formula; space group; system; functional; remark; result
As2Se3 glass; -; one CH4 molecule, at one cell's lowest site, centred 2.97 Å from the nearest atom of the undisturbed glass, closest contact H to Se 2.78 Å; PBE0-D3(BJ) on r2SCAN+rVV10 geometries; "not checked against measurements; a learned potential made the glass"; dissolution energy (referenced to the free gas, negative if favorable) -0.23 eV
molybdenum disilicide; I4/mmm; one B atom captured by the Si monovacancy, B next to 5 Si and 5 Mo, including the vacancy's formation, B taken from B2H6 with release of H2, removed Si referred to the pure element; r²SCAN; "not checked against measurements; vacancy energies converge slowly with the cell's size in this crystal"; "solution energy E_sol excluding zero-point energy 1.76 eV; solution energy E_sol including zero-point energy 1.38 eV"
HfB2; P6/mmm; Fe on Hf's site; r²SCAN; "not checked against measurements; may not be converged with the cell's size"; dissolution energy of Fe with elemental bulk Fe and Hf as reference states 3.84 eV
interstitial Si in amorphous W50Si20N30; -; relaxed from the largest voids, mean over sites; PBEsol on r2SCAN geometries; "not checked against measurements; a learned potential made the glass; the glass settled further at some sites"; E_sol vs. bulk Si 0.24 eV
Ni2Al3; P-3m1; indium atom occupying a nickel lattice site (In_Ni), rich limits set by the pure elements or spontaneous vacancies, ignoring other compounds; optB86b-vdW on r2SCAN geometries; not checked against measurements; "solution energy of In under Ni-rich conditions, relative to bulk In 2.92 eV; solution energy of In under Al-rich conditions, relative to bulk In 1.38 eV"
gold; Fm-3m; boron at an interstitial site (B_i), most stable site, B next to 6 Au, B taken from α-rhombohedral B; r2SCAN+rVV10 on rescaled r2SCAN geometries; the same calculation in r2SCAN missed its lab check on heats of solution; solution energy E_sol excluding zero-point energy 1.89 eV
niobium nitride; P-6m2; indium atom occupying a nitrogen lattice site (In_N); optB86b-vdW on r2SCAN geometries; not checked against measurements; dissolution energy of In with bulk In and N2 as reference states 12.26 eV
CoSi2; Fm-3m; Ir on Co's site; RPBE on r2SCAN geometries; not checked against measurements; dissolution energy of Ir with elemental bulk Ir and Co as reference states 0.01 eV
Ta2AlC; P6_3/mmc; rhodium atom occupying a carbon lattice site (Rh_C); optB86b-vdW on r2SCAN geometries; "not checked against measurements; the whole cell distorts, so it may depend on the cell's size"; solution energy of Rh relative to bulk Rh and diamond 5.69 eV
Ta5N6; P63/mcm; interstitial Ti; r²SCAN; "not checked against measurements; the ideal crystal is unstable in this method"; E_sol(Ti) vs. bulk Ti -0.23 eV
scandium trialuminide; Pm-3m; potassium atom occupying an aluminum lattice site (K_Al), rich limits set by the pure elements or spontaneous vacancies, ignoring other compounds; RPBE on r2SCAN geometries; not checked against measurements; "solution energy of K under Al-rich conditions, relative to bulk K 4.22 eV; solution energy of K under Sc-rich conditions, relative to bulk K 3.64 eV"
CaMgSi2O6 glass; -; one H2O molecule, at one cell's lowest site, centred 0.99 Å from the nearest atom of the undisturbed glass, closest contact H to O 1.41 Å; r2SCAN on r2SCAN+rVV10 geometries; "not checked against measurements; a learned potential made the glass; bonds of the glass change; for the intact gas, which may also react with the glass"; dissolution energy (referenced to the free gas, negative if favorable) -1.03 eV